Calculated properties

## (100)-oriented orthorhombic InNOZn surface (Pca21, orthorhombic), film 11.7 angstroms in thickness
HISS results
computed smallest direct gap: 2.131 eV

## CePdSb2 (P4/nmm), neutral Sb vacancy (4-fold site), 32-atom cell, from the pure elements
OFR2 results
remark: doubtful: it includes the strain energy of another functional's geometry
defect formation energy: 2.4 eV

## monoclinic As2Ga5P2Sb (C2, monoclinic)
PBEsol results
volume: 23 Å³/atom

## hexagonal C2GeSi2Sn (P63mc, hexagonal), neutral germanium vacancy (V_Ge), 36-atom supercell
r²SCAN results
mean outward shift of the defect site's first shell of neighbours: -0.381 Å
largest shift of a host atom: 0.461 Å